Calculated properties

RPBE//rev-vdW-DF2 run on reaction MoCp(CO)2(NO)* → MoCp(CO)(NO)* + CO* on Mo(110) precovered with 1.1 (Cp) per nm², 1.75 nm² cell (remark: it may split as it lands; the barrier may be too high, as the path starts above the reactants' lowest state) finished: intrinsic activation energy of the surface step, from the adsorbed reactant = 0.55 eV
r²SCAN-D4/SMD//B3LYP-D4 with no outer waters run on the aqueous conversion of [Sb(C6H6O7)(OH)] (distorted seesaw, singlet, ligand bound by 1 alcohol O and 2 carboxyl O, protonated at carboxyl O ×2) to [Sb(C6H5O7)(H2O)] (seesaw, singlet, ligand bound by 1 alcohol O and 2 carboxyl O, protonated at carboxyl O), balanced by liquid water; ligand, in any protonation state: citrate (remark: not checked against measurements) finished: standard Gibbs energy difference (products − reactants) at 25 °C = 6.2 kJ/mol
r²SCAN run on amorphous indium-gallium oxide (1:1 In:Ga), Ga atom (neighbours O at 1.89, 1.93, 1.95, 2.07 and 2.31 Å; H at 1.70 Å; nearest metal In at 3.21 Å; 1.7 Å from the defect) at interstitial H (charge -1; as H on metal; nearest metals Ga at 1.7 Å, In at 2.0 Å, Ga at 2.7 Å, In at 3.3 Å and In at 3.3 Å) (remark: such values missed their lab check; a learned potential made the glass; usually not the lowest form at this charge; the sign means little, as η is near 1) finished: nuclear quadrupole coupling constant C_Q of ⁷¹Ga = -17.8 MHz, η_Q = 0.91
r²SCAN+rVV10 run on bare Si(100), with buckled dimers (p(2×2)), surface Si atom (bonded to 3 Si, and to N of the adsorbate; 0.3 Å below the adsorbate-free surface's top heavy atom) beside intact adsorbed SiH3(NMe2), coverage 0.85 per nm² (remark: at best metastable, as a reacted form is lower) finished: lower end of the Si–Si bond-length range = 2.38 Å, max. Si-Si bond distance = 2.43 Å, distance from surface Si to the bonded N atom of the adsorbate = 1.94 Å